With r2SCAN with HSE06 band edges, we obtain for a vacancy on the silicon sublattice (V_Si) in Al₂Si₂O₇ in C2/c (remark: further charges may be stable) a (2-/3-) triple acceptor level above the valence band of 3.89 eV, a (2-/3-) triple acceptor level below the conduction band of 3.30 eV, a (3-/4-) transition level above the valence band of 5.03 eV and a (3-/4-) transition level below the conduction band of 2.15 eV.

Calculations on a vanadium-on-copper substitution in Cu₂Al₂TeS₃ in C2 with HSE06 yield a (1+/0) donor level above the valence band of 1.60 eV, a (1+/0) donor level below the conduction band of 0.78 eV, a (0/1-) acceptor level above the valence band of 2.06 eV and a (0/1-) acceptor level below the conduction band of 0.32 eV.

Calculations on Ca on Ga's site next to Ge on Ga's site in wurtzite GaN in P63mc with r²SCAN yield a (1+/0) donor level above the valence band of -0.14 eV.

With r2SCAN+rVV10 with HSE06 band edges, we obtain for a sulfur-on-bromine substitution (S_Br) in potassium hexabromoselenate (K₂SeBr₆) in P4/mnc (4e (0, 0, 0.24)) a (0/1-) acceptor level above the valence band of 1.16 eV and a (0/1-) acceptor level below the conduction band of 1.32 eV.

With HSE06, we obtain for the hydrogen interstitial (Hᵢ) in Ba₃AlF₉ in Pnma a (1+/1-) transition level above the valence band of 5.95 eV and a (1+/1-) transition level below the conduction band of 3.00 eV.

Calculations on a selenium-on-phosphorus substitution (Se_P) in cadmium tetraphosphide (CdP₄) in P2₁/c (4e (0.26, 0.21, 0.75)) with r2SCAN with HSE06 band edges (remark: further charges may be stable) yield a (1+/1-) transition level above the valence band of 0.70 eV and a (1+/1-) transition level below the conduction band of 0.32 eV.

With r2SCAN+rVV10 with HSE06 band edges, we obtain for interstitial H in SrCaMgSbAs in Cmc21 a (1+/1-) transition level above the valence band of 0.55 eV and a (1+/1-) transition level below the conduction band of 1.01 eV.

With DD-RSH-CAM, we obtain for the hydrogen interstitial (Hᵢ) in tungsten oxytetrafluoride (WOF₄) in I4 (remark: further charges may be stable) a (1+/0) donor level above the valence band of 6.19 eV and a (1+/0) donor level below the conduction band of 2.85 eV.